With r2SCAN, we obtain for the SrLaNi8B2(11-20) surface (P6/mmm) (non-spin-polarized) a surface energy of 1.85 J/m2.

With r2SCAN+rVV10, we obtain for the YPdGa2(0 4 1) surface (Cmcm) a work function of 3.89 eV.

With evGW0 from r2SCAN, we obtain for MgZrN2 (R-3m) a least direct gap by evGW0 of 3.32 eV.

Calculations on YInSe2 (R-3m) (start: r²SCAN) with GW (G₀W₀@r2SCAN) yield a theoretical band gap of 1.67 eV.

With r2SCAN, we obtain for Ge5Te6 (C2) a net moment of 0.00 μB/atom.

With RPA, on RPBE's structures, we obtain for the (0001) surface of KCu4As2 (R-3m) (sites: 1) (remark: relaxed again to a volume 8% larger than its try's) an adsorption energy of Cl in the RPA of -2.91 eV.

Calculations on CuAu-ordered In0.5Al0.5As with r2SCAN+rVV10 yield a shear modulus of 35 GPa and a Young's modulus of 91 GPa.

With derived from a search for surface states (r2SCAN), we obtain for BeGeN2 (Pmc21) a share of the crystal's semilocal gap that the face keeps of 99 %.

With HSE06+D3, we obtain for Tl2CdGeTe4 (I-42m) a theoretical band gap of 0.35 eV.

With r2SCAN, we obtain for the copper magnesium tin selenide(0 1 0) surface (Pmn21) a surface energy of 0.19 J/m2.

Calculations on MgGeAs2 (I-42d) with r2SCANh yield a theoretical least direct gap of 1.72 eV, a theoretical band gap with spin-orbit coupling of 1.66 eV, a density of 4.19 g/cm³ and an energy above competing phases of 5 meV/atom.

Calculations on a zinc-on-silicon substitution in BeSiAsP (Cc) with the study of a defect (r2SCAN, against HSE06's band edges) yield a defect's formation energy in mid-gap, under the growth that favours it of 1.05 eV.

Calculations on Ti2VO6 (P42/mnm) with r2SCAN+U+rVV10 yield an energy of formation of -3.01 eV/atom.

With r2SCAN+rVV10, we obtain for In2GeI8 (C2/m) a binding energy of a hydrogen-like donor of 102.56 meV, an orbital radius of a hydrogen-like donor of 8.2 Å and a static permittivity that screens a point charge of 8.8.

With r2SCAN+rVV10, we obtain for MgZnGe (P4/nmm) a volume of 17.8 Å³/atom.

With r2SCAN+rVV10, we obtain for InIrO4 (P21/c) a net moment of 0.00 μB/atom.

With r2SCAN+D4, we obtain for Bi2TiO5 (Cmc21) an energy of formation of -2.12 eV/atom.

Calculations on caesium trivanadate (P21/m) with DD-RSH-CAM with spin-orbit coupling yield a theoretical band gap of 5.07 eV.

With r2SCAN, we obtain for Mn3Fe2Ge3 (P63/mcm) a shear modulus of 49 GPa and a Young's modulus of 128 GPa.

Calculations on InNbO3 (R-3) with HSE06 yield a theoretical least direct gap of 2.04 eV and a theoretical band gap with spin-orbit coupling of 1.52 eV.

With r2SCAN, we obtain for CoPd3 (Pnma) a volume of 14.3 Å³/atom.

Calculations on the In6Sn7(10-11) surface (R-3m) with RPBE yield a surface energy of 0.22 J/m2.

Calculations on samarium(III) phosphate (P21/c) with r2SCAN, with faces that a learned potential relaxed and DFT didn't yield a formation energy of a 5 nm particle, from slabs that a learned potential relaxed and DFT didn't of -3.182 eV per atom.

Calculations on Be as a dilute alloying solute in Y4C5 (Pbam) with r2SCAN yield a heat of solution of Be on C's site of 1.05 eV, a heat of solution of Be on C's site at saturation of 1.23 eV and a change of volume by one atom of Be on C's site of 7.1 Å³.